Calculated properties

KFe4F13 [I-4]
functional: r²SCAN
net magnetization: 0.0 μB per atom

MgZrCoIn [P42/mmc]
functional: HLE17
net magnetization: 0.3 μB per atom

Fe2Co5Ni5 [C2/m], +1% equibiaxial strain in (010)
functional: r²SCAN
net magnetization: 1.5 μB per atom

VAlF5 [Immm]
functional: GGA-PBEsol
net magnetization: 0.4 μB per atom